First-principles data

ScF3(100) at its fivefold site, ligand transfer F* + AlCl(CH3)2 → CH3* + AlFCl(CH3), which hands CH3 to a top Sc atom (originally bonded to 5 F; already with 2 CH3 in place of as many F), 1.62 nm² surface cell by r2SCAN+rVV10 => C-Sc separation at the saddle point (bond formed in the reaction) 2.26 Å, Al-F separation at the saddle point (bond formed in the reaction) 1.79 Å, Al-C separation at the saddle point (bond broken in the reaction) 2.95 Å, r‡(F-Sc), shorter of two cleaved bonds 2.10 Å, F-Sc interatomic distance at the saddle point, longer of two bonds the reaction breaks 3.06 Å, lower bound on the imaginary frequency of the first-order saddle point 56 cm⁻¹